DFT results

Si3N4, N primary knock-on atom (PKA), β-Si3N4 structure, on a threefold axis, bonded to 3 Si, 182-atom cell at 0 K, kicked about 3° off the line of one of its bonds, towards that neighbour, 3° from pointing at a bonded neighbour, 87° from the c axis, on a line that passes 0.1 Å from the Si atom 1.7 Å ahead
functional: r2SCAN molecular dynamics
peak kinetic energy of any non-PKA atom (35.7 eV recoil): 23.3 eV
peak kinetic energy of any non-PKA atom (42.8 eV recoil): 28.7 eV
peak kinetic energy of any non-PKA atom (46.9 eV recoil): 31.9 eV
peak kinetic energy of any non-PKA atom (51.4 eV recoil): 35.5 eV
peak kinetic energy of any non-PKA atom (56.3 eV recoil): 39.3 eV
peak kinetic energy of any non-PKA atom (61.6 eV recoil): 43.5 eV

MoS2, recoiling Mo atom, 2H polytype, bonded to 6 S, 150-atom cell at 0 K, at r2SCAN+rVV10's lattice, kicked about 3° off [10-10], 65° from pointing at a bonded neighbour, on a line that passes 1.4 Å from the Mo atom 2.8 Å ahead
functional: r2SCAN molecular dynamics
peak kinetic energy of any non-PKA atom (29.7 eV recoil): 5.9 eV
peak kinetic energy of any non-PKA atom (35.7 eV recoil): 6.8 eV
peak kinetic energy of any non-PKA atom (42.8 eV recoil): 7.1 eV
peak kinetic energy of any non-PKA atom (46.9 eV recoil): 7.3 eV
peak kinetic energy of any non-PKA atom (51.4 eV recoil): 7.6 eV

Si2N2O, recoiling Si atom, sinoite structure, axes c < b < a, bonded to 3 N and 1 O, 200-atom cell at 0 K, kicked about 3° off the line of one of its bonds, away from that neighbour, 68° from pointing at a bonded neighbour, 81° from the c axis, on a line that passes 1.6 Å from the N atom 0.7 Å ahead
functional: r2SCAN molecular dynamics
peak kinetic energy of any non-PKA atom (24.8 eV recoil): 4.4 eV
peak kinetic energy of any non-PKA atom (29.7 eV recoil): 6.1 eV
peak kinetic energy of any non-PKA atom (35.7 eV recoil): 4.5 eV
peak kinetic energy of any non-PKA atom (39.1 eV recoil): 2.3 eV
peak kinetic energy of any non-PKA atom (42.8 eV recoil): 2.7 eV